DFT results

orthorhombic MgCrO4 in Cmcm, No. 63
functional: r2SCAN meta-GGA
per-axis rms displacement of Mg atoms from equilibrium at 298 K: 0.084 Å
per-axis rms displacement of Cr atoms from equilibrium at 298 K: 0.071 Å
per-axis rms displacement of O atoms from equilibrium at 298 K: 0.094 Å

tetragonal RhIn3 in P42/mnm, No. 136
functional: r2SCAN meta-GGA
per-axis rms displacement of Rh atoms from equilibrium at 298 K: 0.075 Å
per-axis rms displacement of In atoms from equilibrium at 298 K: 0.132 Å

tetragonal Zn2SiSe4 in I-42m, No. 121
functional: r2SCAN meta-GGA
per-axis rms displacement of Zn atoms from equilibrium at 298 K: 0.114 Å
per-axis rms displacement of Si atoms from equilibrium at 298 K: 0.095 Å
per-axis rms displacement of Se atoms from equilibrium at 298 K: 0.101 Å

LaPdIn in P-62m
functional: r2SCAN meta-GGA
per-axis rms displacement of La atoms from equilibrium at 298 K: 0.100 Å
per-axis rms displacement of Pd atoms from equilibrium at 298 K: 0.111 Å
per-axis rms displacement of In atoms from equilibrium at 298 K: 0.102 Å

cubic Sr(NO3)2 in Pa-3, No. 205
functional: r2SCAN meta-GGA
per-axis rms displacement of Sr atoms from equilibrium at 298 K: 0.118 Å
per-axis rms displacement of N atoms from equilibrium at 298 K: 0.123 Å
per-axis rms displacement of O atoms from equilibrium at 298 K: 0.149 Å

trigonal Ca2SnSe3 in P-3m1, No. 164
functional: r2SCAN+rVV10
per-axis rms displacement of Ca atoms from equilibrium at 298 K: 0.097 Å
per-axis rms displacement of Sn atoms from equilibrium at 298 K: 0.129 Å
per-axis rms displacement of Se atoms from equilibrium at 298 K: 0.096 Å

orthorhombic MgTi2O5 in Cmc21, No. 36
functional: r2SCAN meta-GGA
per-axis rms displacement of Mg atoms from equilibrium at 298 K: 0.073 Å
per-axis rms displacement of Ti atoms from equilibrium at 298 K: 0.066 Å
per-axis rms displacement of O atoms from equilibrium at 298 K: 0.081 Å

KHoMo2O8 in Pbcn
functional: r2SCAN meta-GGA
per-axis rms displacement of K atoms from equilibrium at 298 K: 0.145 Å
per-axis rms displacement of Ho atoms from equilibrium at 298 K: 0.090 Å
per-axis rms displacement of Mo atoms from equilibrium at 298 K: 0.094 Å
per-axis rms displacement of O atoms from equilibrium at 298 K: 0.116 Å